DFT results

| formula | space group | system | functional | result |
|---|---|---|---|---|
| Ta3Cr3Ga5 | P63/mmc | - | PBE | energy of formation 0.05 eV/atom |
| HgPbS₂ | P3m1 | - | HSE06 | calculated band gap 1.32 eV |
| Au2AsCl | R3m | on the lattice of Au2PCl | PBEsol | mean distance to the nearest neighbour 2.365 Å; mean distance from the As site to its 4 nearest neighbours 2.422 Å |
| MnCoPt3Pd3 | P-4m2 | - | PET-OMat-S (machine-learned potential) | bulk modulus 173 GPa |
| PbVCs₂Br₆ | Fm3̄m | - | revPBE | energy of formation -1.53 eV/atom |
| AlPS₂Te₂ | C2 | (001) plane strained biaxially by +1.5% | PBE+D3 | calculated smallest direct gap 0.656 eV |
| BST50 | Fm3̄m | - | MACE-MPA-0 (machine-learned potential) | shear modulus (Hill average) 107.4 GPa; Young's modulus (Hill average) 267.2 GPa; elastic constant C11 299.5 GPa; elastic constant C12 111.3 GPa; elastic constant C44 117.3 GPa; Poisson's ratio (Hill average) 0.244 |
| Sr3SnO4 | - | sheet | HSE06 | calculated band gap 1.03 eV |